Computed values

Q: What does HSE06 give for Hg2SnGeAs3P (space group P1) (remark: doubtful: it includes the strain energy of another functional's geometry)?
A: The mixing energy relative to Hg2SnGeAs4 and Hg2SnGeP4 in the I-4 structure is 3.763 meV per atom.